First-principles data

Formula  Symmetry  Theory  Result
Ca2LaRuO6  Cmc21, no. 36  r2SCAN  calculated band gap 0.50 eV
LiNi2FeO4  I4/mmm, no. 139  r2SCAN  maximum local moment m_max 3.84 μ_B; net magnetization 0.00 T; min(E_non-FM) − E_FM -182 meV per magnetic atom
ErMgNi4  F-43m, no. 216  PBE  E_f -0.41 eV per atom
Cu3BrCl2  I4/mmm, no. 139  r2SCAN+rVV10  mean atomic volume 17.1 Å³/atom